DFT results

We ran r2SCAN on pentacalcium fluoride triphosphate [P6₃/m] and found that its modulus of rigidity is 45 GPa and its elastic modulus is 116 GPa. As measured, Ca5(PO4)3F (P63/m) has a shear modulus of 46.6 GPa (fluorapatite, isotropic polycrystalline average) and a Young's modulus of 120 GPa (single crystal). When Fe8Co [R-3] is calculated with r2SCAN, the modulus of rigidity is 64 GPa and the elastic modulus is 172 GPa. We ran r2SCAN on Mn₂Lu [Cmcm] and found that its modulus of rigidity is 52 GPa and its elastic modulus is 122 GPa. We ran r2SCAN+rVV10 on BiPtBa [P6̄m2] and found that its modulus of rigidity is 20 GPa and its elastic modulus is 54 GPa. We ran r2SCAN+rVV10 on Nb₅Se₄ [I4/m] and found that its modulus of rigidity is 56 GPa and its elastic modulus is 146 GPa. When MnGa4 [Im-3m] is calculated with r2SCAN, the modulus of rigidity is 67 GPa and the elastic modulus is 160 GPa. We ran r2SCAN+rVV10 on GaIn₃P₄ [P4̄3m] and found that its modulus of rigidity is 38 GPa and its elastic modulus is 98 GPa. When C15 HfNi2 [Fd-3m] is calculated with r2SCAN, the modulus of rigidity is 95 GPa and the elastic modulus is 245 GPa.